{"formula": "Nb1 W8", "sg": "I4/mmm, no. 139", "case": "(001) biaxial strain, ε = +3%", "xc": "DFT (PBEsol)", "density of states within about 0.2 eV of the Fermi level [states/eV per atom]": 0.425, "energy relative to the unstrained cell [meV/atom]": 46.95, "mean in-plane stress, positive in tension [GPa]": 15.32}
{"formula": "ZrSn3SSe7", "sg": "P3m1", "xc": "r2SCANh", "calculated band gap [eV]": 1.18}
{"formula": "Ga3 In1 Ni4", "sg": "R-3m, no. 166", "case": "[11-20] axis strained uniaxially by +1.5%", "xc": "PET-OMat-S (machine-learned potential)", "energy relative to the unstrained cell [meV/atom]": 1.031, "uniaxial stress, positive in tension [GPa]": 1.650}
{"formula": "F1 K3 O4 Se1", "sg": "P-43m, no. 215", "case": "lattice fixed to that of K3TeO4F", "xc": "optB88-vdW", "calculated band gap [eV]": 4.06}
{"formula": "Co1 Rh2 Ru2", "sg": "R3m, no. 160", "xc": "r2SCAN meta-GGA", "magnetic moment [μB per atom]": 0.51}
{"formula": "Ir2 Mn1 Sn4", "sg": "R-3m, no. 166", "xc": "HSE12s", "remark": "not the ground state; doubtful: it relaxed to a cell whose proportions differ from the given one's by over 8%", "calculated band gap [eV]": 0.00}
{"formula": "As4 B2 In3 P1", "sg": "Imm2, no. 44", "xc": "DFT-LDA", "calculated band gap [eV]": 0.00}
{"formula": "Ir1 Mg1 Mn1 Pt1", "sg": "F-43m, no. 216", "xc": "MACE-MPA-0 (machine-learned potential)", "remark": "not the ground state", "bulk modulus [GPa]": 169}